Computed values

Q: What does transition-state theory on rev-vdW-DF2//r2SCAN+rVV10 give for the reaction HfI4 → HfI3* + I* at a full inhibitor layer of aniline (bound by aniline → C6H6N* + ½ H2; 2.7 per nm²) on bare W(110) (1.48 nm² cell, gas at 10 Pa) (remark: not checked against measurements; a higher saddle may lie on the way; the product can fall back, so it assumes a further step that takes 1 s; with estimated vibrations)?
A: The log10 of the net rate per site in s⁻¹ at 150 °C, for this reaction in the absence of competing ones is 0.4, the log10 of the net rate per site in s⁻¹ at 250 °C, for this reaction in the absence of competing ones is -2.4 and the log10 of the net rate per site in s⁻¹ at 350 °C, for this reaction in the absence of competing ones is -4.3.

Task: estimate the optB88-vdW//r2SCAN+rVV10 result for (cyclopentadienyl)tris(dimethylamido)zirconium adsorbed on clean TiN(100) surface (supercell area of 1.16 nm²) (remark: not checked against measurements; crowded by its periodic images).
Answer: molecular ΔE_ads (negative for binding) -2.25 eV

Q: What does transition-state theory on HSE06-D3(BJ)//r2SCAN+rVV10 give for the reaction [C8H17S]* + Hf(NMe2)4 → NMe2* + [C8H17S]Hf(NMe2)3 (Hf(NMe2)4 = tetrakis(dimethylamido)hafnium) at a full inhibitor layer of 1-octanethiol (bound by OctSH + OH* → C8H17S* + H2O; 4.2 per nm²) on amorphous HfO2 surface bearing 6.7 OH groups per nm² (1.19 nm² supercell, gas pressure 10 Pa) (remark: not checked against measurements; a higher saddle may lie on the way; from a constrained structure, not a true saddle; one patch of a glass that a learned potential made; the separated products may be too high; with estimated vibrations)?
A: The log10 of the net rate per site in s⁻¹ at 150 °C, for this reaction in the absence of competing ones is -34.9, the log10 of the net rate per site in s⁻¹ at 250 °C, for this reaction in the absence of competing ones is -29.6 and the log10 of the net rate per site in s⁻¹ at 350 °C, for this reaction in the absence of competing ones is -26.0.

Q: What does transition-state theory on r2SCAN+rVV10 give for TiBr4 adsorbed on a full inhibitor layer of (dimethylamino)trimethylsilane (bound by SiMe3(NMe2) → SiC5H14N* + ½ H2; 1.9 per nm²), less one molecule per cell, on pristine Ru(0001) (supercell area of 1.57 nm²) (remark: not checked against measurements; with estimated vibrations)?
A: The Arrhenius desorption activation energy of the intact molecule at 400 °C is 4.35 eV, the log10(ν_des / s⁻¹) for desorption of the intact molecule at 400 °C is 17.5, the base-10 logarithm of the rate constant for desorption of the intact molecule in s⁻¹ at 250 °C is -24.4, the base-10 logarithm of the rate constant for desorption of the intact molecule in s⁻¹ at 400 °C is -15.0 and the base-10 logarithm of the rate constant for desorption of the intact molecule in s⁻¹ at 550 °C is -9.1.

Q: What does optB88-vdW//r2SCAN+rVV10 give for the reaction Cu(hfac)2 → Cu(hfac)* + hfac* (Cu(hfac)2 = bis(hexafluoroacetylacetonato)copper) at a full inhibitor layer of butanethiol (bound by BuSH → C4H9S* + ½ H2; 6.1 per nm²) on pristine Cu(111) (supercell area of 1.48 nm²) (remark: not checked against measurements; a surface atom is drawn up, over an unknown barrier; from a constrained structure, not a true saddle)?
A: The ΔE_TS (vs. separated reactants) is 0.56 eV, the E_TS − E_IS, with the adsorbed state as initial state (IS) is 2.06 eV and the ΔE_TS, inhibited minus uninhibited surface, each at its best site is 2.32 eV.

Q: What does r2SCAN+rVV10 give for the reaction Mo(PhEt)2 → Mo(PhEt)* + PhEt (Mo(PhEt)2 = bis(ethylbenzene)molybdenum) on (101)-oriented α-cristobalite SiO2 with surface Si–H species at an areal density of 4.9 nm⁻² (supercell area of 1.63 nm²) (remark: not checked against measurements)?
A: The reaction energy between isolated reactants and isolated products is 1.67 eV.